DFT results

1. ScGaAlN3 in P63mc: r2SCANh theoretical lowest direct bandgap 4.146 eV
2. Ta₄W₃Nb₂ in #164: SevenNet-0 (machine-learned potential) formation energy from the elements -0.15 eV atom⁻¹
3. SnZr₆Mg in #187: MS-B86bl density of states N(E) averaged over approximately EF ± 0.2 eV 0.749 states/eV per atom
4. Zr₂HfSe₃S₃ in #1: HSE06+D3(BJ) theoretical VBM–CBM gap 0.99 eV
5. Sc₆Ni₃RhCo₂ in #71: r²SCAN formation energy from the elements -0.50 eV atom⁻¹
6. Zr₃Mg in #139, +1.5% (001) biaxial strain: LDA frequency of the lowest Γ-point optical mode (negative values denote imaginary frequencies) 115.4 cm-1
7. Cu₂CaSe₂ in #164: PBEsol formation energy from the elements -0.84 eV atom⁻¹
8. AgPdCa₂P₂ in #187: MACE-MPA-0 (machine-learned potential) formation energy from the elements -0.87 eV atom⁻¹
9. MoW₄C₄ in #87: SCAN+rVV10 density of states N(E) averaged over approximately EF ± 0.2 eV 0.545 states/eV per atom
10. D022 VAl3 in I4/mmm, +6.75% shear strain between [100] and [001]: TM theoretical VBM–CBM gap 0.00 eV
11. CuVAs in #129: optB88-vdW (remark: doubtful: it includes the strain energy of another functional's geometry) formation energy from the elements -0.22 eV atom⁻¹
12. LuOBr in #129: PBEsol (remark: without LO-TO splitting) highest optical phonon frequency at Γ 575 cm-1
13. Al₃Zn₃Ag₂ in #155: r²SCAN formation energy from the elements 0.01 eV atom⁻¹
14. NiSi2 in Fm-3m, +2% biaxial strain in the (001) plane, other dimensions held: r²SCAN resistivity ρ at 300 K 11.3 μΩ-cm; vs observed: unstrained NiSi2 (Fm-3m): resistivity = 50 μΩ cm
15. PdNbGeSi in #31: r2SCAN+D3(BJ)-ATM atomic volume 16.3 Å³ per atom
16. CdCu₂SiSe₄ in #121: PBEsol (remark: without LO-TO splitting) highest optical phonon frequency at Γ 401 cm-1
17. ordered Cs₀.₅Na₀.₅MgAs₀.₇₅P₀.₂₅ in #107, under an applied pressure of 8 GPa: HSE12s theoretical lowest direct bandgap 1.716 eV
18. GaHgCdAgTe₄ in #82: PET-OMAD-S (machine-learned potential) shear sound speed (polycrystalline) 1.541 km/s, Debye temperature from elastic constants 162.0 K
19. Y3SeP2 in Immm: r²SCAN Debye temperature from elastic constants 410.5 K
20. HfZr2In9 in Fmmm: rev-vdW-DF2 (remark: doubtful: it includes the strain energy of another functional's geometry) ΔE_mix vs. I4/mmm ZrIn₃ and I4/mmm HfIn₃ -0.328 meV atom⁻¹
21. YCu2Ag2Zn2 in Imm2: GAM atomic volume 17.8 Å³ per atom
22. TaRuZnNi in Pmmm: r²SCAN formation energy from the elements -0.24 eV atom⁻¹
23. SnV₂ in #139, under an applied pressure of 9 GPa: HSE06 atomic volume 14.7 Å³ per atom
24. GaPt₂Hf in #194, +0.75% (112̄0) biaxial strain: SCAN density of states N(E) averaged over approximately EF ± 0.2 eV 0.363 states/eV per atom